Computed values

La3N2Se in P-3m1 by r²SCAN → permittivity at 633 nm (ε1) 3.8, permittivity at 633 nm (ε2) 0.82
CuPbK$_{2}$F$_{8}$ in P-1 by r²SCAN → effective density of valence states at 300 K 1.1e+21 per cm³, distance to the next valence band of its spin 0.24 eV, distance to the valence top of the other spin 0.05 eV
Ba2PtSe in P4/mmm by r2SCAN+rVV10 shifted to the HSE06 gap → refractive index at 589 nm (across c) 3.33, refractive index at 589 nm (along c) 3.41
fcc hafnium by r²SCAN → states at Fermi level with spin-orbit coupling 1.35 per eV per atom, cohesive energy with spin-orbit coupling 5.94 eV/atom; vs experiment: Hf (P63/mmc): cohesive energy 619 kJ/mol (atomisation enthalpy)
Ca3Au2Al4 in C2/m by r²SCAN → states at Fermi level with spin-orbit coupling 0.49 per eV per atom
Zn$_{5}$Ni$_{4}$Y$_{2}$ in Fmmm by r²SCAN → permittivity at 633 nm (ε1) -3.4, permittivity at 633 nm (ε2) 15
Ru2HfIn in P4/mmm by r²SCAN → electrons per atom (filled shells, Ru 4d) 7.5, band centre from the Fermi level (filled shells, Ru 4d) -1.97 eV, electrons per atom (filled shells, Hf 5d) 2.8, band centre from the Fermi level (filled shells, Hf 5d) -2.68 eV, electrons per atom (filled shells, In 5s) 1.0, band centre from the Fermi level (filled shells, In 5s) -6.63 eV
NaRaSc(BO3)2 in R-3 by r²SCAN → electron mass (in the ab plane) 0.83 m_e, electron mass (along c) 0.82 m_e
La2Ni12P5 in P21/m by r²SCAN → electrons per atom (filled shells, P 3p) 3.8, band centre from the Fermi level (filled shells, P 3p) -5.25 eV
VCoNiRh in Pmmm by r²SCAN → states at the Fermi level 0.44 per eV per atom
Yb2NCl3 in P-1 by r²SCAN → magnetisation 0.085 T
Al$_{12}$FeCr in Amm2 by r²SCAN → resistivity times mean free path along worst axis 30.8 ×10⁻¹⁶ Ω m², spin polarisation of current -8 %